DFT results

nickel monosilicide in Pnma (MnP structure with b < a < c, strained uniaxially along the (100) normal, no lateral cell relaxation) was studied in r²SCAN, where its E_strain at tensile strain ε = 1.2% equals 1.6 meV atom⁻¹, its E_strain at tensile strain ε = 3% equals 9.6 meV atom⁻¹, its E_strain at tensile strain ε = 6% equals 35.0 meV atom⁻¹, its E_strain at tensile strain ε = 9% equals 73.4 meV atom⁻¹, its E_strain at tensile strain ε = 12% equals 122.3 meV atom⁻¹ and its E_strain at tensile strain ε = 15% equals 178.5 meV atom⁻¹.